Simulation summary

Task: estimate the r²SCAN result for Bi2MoO6 in Pca21.
Answer: magnetic moment 0.0 μB per atom

Task: estimate the r²SCAN result for La$_{2}$IrSi$_{3}$ in P6/mmm, hexagonal.
Answer: magnetic moment 0.0 μB per atom